Simulation summary

regular As–As bond with a single additional N atom, near the Al2O3/As-terminated In0.5Ga0.5As(001) interface, 1.2 Å below the upper Al2O3/As-terminated In0.5Ga0.5As(001) interface (interface 1), in the In0.5Ga0.5As by r²SCAN (remark: one site in one model; one charge is only metastable; includes a wider rearrangement of the stack; the same calculation in HSE06 missed its lab check) → E(0/-1) − E_V, with E_V of In0.5Ga0.5As -0.02 eV